Computed values

Compound & Space group & Theory & Electron effective mass [m_e] \\
\hline
Pb$_6$CdSTe$_6$ & R3m & DFT (PBEsol) & 0.15 \\